When ZrTiSi2O8 [Pmma, #51] (superlattice with a 2 + 2 repeat) is calculated with HSE06, the mean nearest-neighbour (NN) distance of titanium for a coordination number of 8 is 2.122 angstrom.